{"formula": "tetragonal AlZn2Rh4Hf", "sg": "P4/mmm, tetragonal", "xc": "PBEsol+SOC", "maximum phonon energy [meV]": 39}
{"formula": "rhombohedral Al6PtTb2Si4", "sg": "R-3m, rhombohedral", "xc": "r2SCAN meta-GGA", "maximum phonon energy [meV]": 49}
{"formula": "hexagonal lanthanum(III) oxide", "case": "electron carriers", "xc": "PBEsol on HSE06 bands", "remark": "The power factor isn't converged with the carriers' mesh of wavevectors", "maximum phonon energy [meV]": 70}
{"formula": "cubic Au3Cu", "sg": "Pm-3m, cubic", "xc": "PBEsol+SOC", "maximum phonon energy [meV]": 24}
{"formula": "hexagonal SnGaCa", "sg": "P6_3/mmc, hexagonal", "xc": "r2SCAN meta-GGA", "maximum phonon energy [meV]": 28}
{"formula": "hexagonal PtBaSb", "sg": "P-6m2, hexagonal", "xc": "PBEsol+SOC", "maximum phonon energy [meV]": 23}
{"formula": "KCu2Se2", "sg": "I4/mmm", "xc": "r2SCAN meta-GGA", "maximum phonon energy [meV]": 25}
{"formula": "epsilon-Cu3Sn", "sg": "Pmmn", "xc": "PBEsol+SOC", "maximum phonon energy [meV]": 28}
{"formula": "MnP-type platinum monogermanide", "sg": "Pnma, orthorhombic", "xc": "r2SCAN meta-GGA", "maximum phonon energy [meV]": 31}
{"formula": "ZrMoN", "sg": "P4/nmm", "xc": "r2SCAN meta-GGA", "maximum phonon energy [meV]": 70}
{"formula": "CdSiP2", "sg": "I-42d", "case": "holes", "xc": "PBEsol on HSE06 bands+SOC", "remark": "The power factor isn't converged with the carriers' mesh of wavevectors", "maximum phonon energy [meV]": 62}
{"formula": "cubic Nb3Te", "sg": "Pm-3n, cubic", "xc": "r2SCAN meta-GGA", "maximum phonon energy [meV]": 33}
{"formula": "η′-Sn5Cu6", "xc": "DFT (PBEsol)", "maximum phonon energy [meV]": 29}
{"formula": "CsCl-type OsTi", "xc": "r2SCAN meta-GGA", "maximum phonon energy [meV]": 51}
{"formula": "orthorhombic Rh8Sr3B6", "sg": "Fmmm, orthorhombic", "xc": "r2SCAN meta-GGA", "maximum phonon energy [meV]": 83}
{"formula": "LiBaGe2", "sg": "Pnma", "xc": "r2SCAN meta-GGA", "maximum phonon energy [meV]": 40}
{"formula": "tetragonal Pt5ScSi", "sg": "P4/mmm, tetragonal", "xc": "PBEsol+SOC", "maximum phonon energy [meV]": 47}
{"formula": "hexagonal In3CuPt2La3", "sg": "P-62m, hexagonal", "xc": "PBEsol+SOC", "maximum phonon energy [meV]": 23}
{"formula": "C54 titanium disilicide", "sg": "Fddd, orthorhombic", "xc": "r2SCAN meta-GGA", "maximum phonon energy [meV]": 55}
{"formula": "hexagonal CuPdBa2P2", "sg": "P-6m2, hexagonal", "xc": "r2SCAN meta-GGA", "maximum phonon energy [meV]": 36}
{"formula": "tetragonal InZrIr2", "sg": "I4/mmm, tetragonal", "xc": "r2SCAN meta-GGA", "maximum phonon energy [meV]": 31}
{"formula": "tetragonal Ru2SrP2", "sg": "I4/mmm, tetragonal", "xc": "r2SCAN meta-GGA", "maximum phonon energy [meV]": 51}
{"formula": "NbGa2Al", "sg": "I-4m2", "xc": "r2SCAN meta-GGA", "maximum phonon energy [meV]": 41}
{"formula": "SrNi3Ge2", "sg": "P63/mmc", "xc": "r2SCAN meta-GGA", "maximum phonon energy [meV]": 35}
{"formula": "tetragonal Pb3Sr2", "sg": "P4/mbm, tetragonal", "xc": "r2SCAN meta-GGA", "maximum phonon energy [meV]": 16}
{"formula": "ThP", "sg": "Fm-3m", "xc": "PBEsol+SOC", "maximum phonon energy [meV]": 37}
{"formula": "hexagonal Rh3CaB2", "sg": "P6/mmm, hexagonal", "xc": "r2SCAN meta-GGA", "maximum phonon energy [meV]": 85}
{"formula": "hexagonal CoWP2", "sg": "P6_3/mmc, hexagonal", "xc": "PBEsol+SOC", "maximum phonon energy [meV]": 55}
{"formula": "orthorhombic Sn4Cu4Pr3", "sg": "Immm, orthorhombic", "xc": "r2SCAN meta-GGA", "maximum phonon energy [meV]": 25}
{"formula": "orthorhombic rhodium monogermanide (RhGe)", "sg": "Pnma, orthorhombic", "xc": "r2SCAN meta-GGA", "maximum phonon energy [meV]": 32}
{"formula": "WC-type VN", "sg": "P-6m2", "xc": "r2SCAN meta-GGA", "maximum phonon energy [meV]": 85}
{"formula": "beta-elemental tin", "sg": "I4_1/amd, tetragonal", "xc": "PBEsol+SOC", "maximum phonon energy [meV]": 17}